Calculated properties

Calculations on the reaction Si3H8(g) → Si2H5* + SiH3* (dissociative adsorption) at the two atoms of one dimer (bare Si and bare Si) on Cl-terminated Si(001)-2×1 (except at the reaction site) (2.36 nm² cell) with r2SCAN+rVV10 (remark: its k-points omit Γ, so the gap may be too wide) yield a highest occupied level of the slab (before the step, relative to vacuum) of -6.06 eV and a lowest unoccupied level of the slab (before the step, relative to vacuum) of -4.90 eV.
Calculations on the etch step (*O)2HfF2 + HF(g) → (*O)HfF3 + *OH (HF breaking the Hf-O back bond; once the site has reacted with 1 HF; Hf in place of the reacting Si atom; the site also has a dative bond to *OH) on α-cristobalite SiO2(101) with 4.9 single silanols per nm² (1.63 nm² cell) with r2SCAN+rVV10 yield a highest occupied level of the slab (before the step, relative to vacuum) of -8.31 eV, a lowest unoccupied level of the slab (before the step, relative to vacuum) of -1.82 eV and a change in the cell's outward dipole (with the products adsorbed, from the surface before the step) of 0.07 e Å.